Simulation summary

formula & symmetry & theory & result \\
\hline
Cu2ZrTeSeS & No. 12 & HSE06 hybrid DFT & calculated band gap 0.75 eV \\
C12H6O4S4 & No. 14 & r2SCAN+rVV10 & volume 12.0 Å³ per atom \\
AgPtF5 & C2/c & r2SCAN meta-GGA & bulk over shear modulus 2.71; longitudinal sound speed 3.05 km/s; transverse sound speed 1.52 km/s; mean sound speed 1.70 km/s; Debye temperature 202 K; minimum lattice thermal conductivity 0.54 W/(m K) \\
SrSnSe2 & No. 26 & r2SCAN+rVV10 & field gradient Vzz (Sr) 3.69 ×10²¹ V/m²; field gradient's asymmetry (Sr) 0.24; quadrupole coupling size (Sr) 27.2 MHz; highest NQR line (Sr) 4.51 MHz; field gradient Vzz (Sn) -18.1 ×10²¹ V/m²; field gradient's asymmetry (Sn) 0.12 \\